First-principles data

1. monoclinic HfO₂(-111) hydroxylated to 2.3 bridged and 2.3 terminal OH groups/nm², surface Hf atom (bonded to 6 O, and to Cl of the adsorbate; 1.5 Å below the adsorbate-free surface's top heavy atom; one of 2 alike) beside reacted Si(nPr)Cl3 (split into C3H7Cl2Si (on Hf and O) and Cl (on Hf)), at a coverage of 0.76/nm²: r²SCAN ΔSCF on r²SCAN+rVV10 geometries (remark: its lab check passed, but had no case like this; its calibration, in a metal, may not carry over; other products may be lower; less sure for a transition metal in a compound) Hf 4f7/2 XPS binding energy referred to the vacuum level of the surface before adsorption and calibrated to a single measured peak 21.41 eV